With HSE06, we obtain for a complex of a P atom occupying a N lattice site and a Mn atom occupying a Ga lattice site (P_N–Mn_Ga) in hexagonal GaN (+1 charge state, S = 3/2, symmetry close to Cs) a spin population summed over all Ga atoms of 0.09 electrons, a spin population summed over all Mn atoms of 3.18 electrons, a spin population summed over all N atoms of -0.08 electrons and a spin population summed over all P atoms of -0.18 electrons. With DD-PBE0 on HSE06 geometries, we obtain for a complex of a Mg atom occupying a Zn lattice site and a Li atom occupying a Zn lattice site (Mg_Zn–Li_Zn) in ZnGaInO4 (space group P2/m) (Ga/Zn row ordering, 0 charge state, spin-1/2, near-C1 symmetry) a spin population summed over all Ga atoms of -0.01 electrons, a spin population summed over all In atoms of 0.00 electrons, a spin population summed over all Li atoms of -0.01 electrons, a spin population summed over all Mg atoms of 0.00 electrons, a spin population summed over all O atoms of 1.02 electrons and a spin population summed over all Zn atoms of 0.00 electrons.